First-principles data

Task: estimate the HSE06 on r2SCAN+rVV10 geometries result for perovskite-phase SrTiO3 with Zr occupying 3 of the Ti sites in 8 formula units (single SQS, relaxed to zero stress) (remark: not checked against measurements).
Answer: energy relative to 0.625 perovskite SrTiO3 + 0.375 perovskite SrZrO3 77.1 meV per formula unit